{"compound": "TiTaP2", "space_group": "#164", "method": "r²SCAN", "cell volume per atom [Å3/atom]": 15.7}
{"compound": "KO4H4F", "space_group": "#61", "method": "r²SCAN", "hole mass along the a-axis [m_0]": 15}
{"compound": "Na3La3SnS8", "space_group": "#166", "method": "r²SCAN", "r2SCAN band gap without spin-orbit coupling [eV]": 1.27}
{"compound": "La6IrSn2", "space_group": "#189", "system": "iridium-193 Mössbauer spectra", "method": "r²SCAN", "Ir IS vs. Ir metal [mm/s]": 2.28}
{"compound": "ZrTaV2Ge2", "space_group": "#99", "method": "r²SCAN", "density of states at the Fermi energy [per eV per atom]": 0.42}
{"compound": "C6H8BrNO", "space_group": "#14", "method": "r2SCAN+rVV10", "stiffness matrix element C44 [GPa]": 4.5, "stiffness matrix element C55 [GPa]": 4.9, "stiffness matrix element C66 [GPa]": 4.7, "stiffness matrix element C15 [GPa]": 0.0, "stiffness matrix element C25 [GPa]": -0.5, "stiffness matrix element C35 [GPa]": -0.6}
{"compound": "Ca4Au", "space_group": "Fdd2", "method": "r²SCAN", "cell volume per atom [Å3/atom]": 38.4}
{"compound": "Na2CaPuBr8", "space_group": "#10", "method": "r2SCAN+U", "EFG V_zz (Na) [×10²¹ V/m²]": 0.74, "EFG asymmetry parameter η at the Na site": 0.10, "size of the Na NMR quadrupolar coupling C_Q [MHz]": 1.85, "highest NQR transition frequency for Na [MHz]": 0.928, "EFG V_zz (Ca) [×10²¹ V/m²]": -3.68, "EFG asymmetry parameter η at the Ca site": 0.39}